First-principles data

Formula  System  Theory  Remark  Segregation energy relative to a substitutional site in bulk Cu (negative = favorable segregation) [eV]
Cl solute at the Σ5(310)[001] STGB in fcc Cu  substituting on the most compressed Cu site, one solute atom per 0.81 nm²  DFT (r2SCAN)  this method missed its lab check  -0.88